Calculated properties

crystal & system & method & remark & result \\
\hline
S-vacancy–2F complex near the interface of an amorphous HfO2 overlayer on monolayer MoS2 & distance to interface 1 = 1.5 Å, in 1L-MoS2 & HSE06+D3(BJ) & one site in one model; this method missed its lab check & isotropic part of the 17O hyperfine tensor at the atom with the largest spin, charge state +1 -46.8 MHz \\
AlN(10-10) with one OH adsorbed at each top-layer Al site and one H at each top-layer N site & Hf atom (bonded to 4 N, and to O of the surface) of intact adsorbed Hf(NMe2)4, surface concentration Γ = 1.08 nm⁻² & PBEsol ΔSCF on r2SCAN+rVV10 geometries & not checked against measurements; the surface is metastable, as it has a lower form; at best metastable, as a reacted form is lower; less sure for a transition metal in a compound & Hf 4f7/2 binding energy shift relative to Hf bonded to 4 N in gas-phase Hf(NMe2)4 -0.81 eV \\
a-Ga-Zn-O (cation ratio Ga:Zn = 1:5) & Zn atom (bonded to 4 O; 3.56 Å from the defect) at interstitial H (charge -1; as H on metal; nearest metals Zn at 1.6 Å, Zn at 1.7 Å, Zn at 2.7 Å, Zn at 2.9 Å and Zn at 3.0 Å) & HSE06 on r2SCAN geometries & such values missed their lab check; a learned potential made the glass; usually not the lowest form at this charge; includes a lasting rearrangement of the glass; the sign means little, as η is near 1 & ⁶⁷Zn NMR quadrupolar coupling parameter C_Q -15.5 MHz \\
antiferrodistortive TiSrO3 & Rh_Ti, q = -1 & r²SCAN & such values missed their lab check & initial-state contribution to the O 1s XPS binding-energy shift from the pristine crystal, averaged over 6 atoms 2.0 Å from the defect centre 0.36 eV \\